DFT results

* (110)-oriented RuNiSi2 surface in P4/mmm, 6.2-Å-thick slab: PBEsol work function 4.8 eV